First-principles data

Hf₂GaAl₃ in R-3m, zirconium substituting for hafnium (Zr_Hf), 1 of 8 replaced by DFT-LDA (remark: doubtful: it includes the strain energy of another functional's geometry) -> substitution energy E_sub -0.31 eV
Sc3AsS2 in P-3m1, Si substituting for As, 1 in 4 by PBEsol+SOC -> substitution energy E_sub 1.43 eV
Rb₄KF₅ in I4/m, cesium substituting for rubidium (Cs_Rb), 1 of 12 replaced by HSE06 hybrid DFT (remark: doubtful: it includes the strain energy of another functional's geometry) -> substitution energy E_sub 0.14 eV
Sc₃NbO in R-3m, bismuth substituting for niobium (Bi_Nb), 1 of 7 replaced by BEEF-vdW (remark: doubtful: it includes the strain energy of another functional's geometry) -> substitution energy E_sub -2.51 eV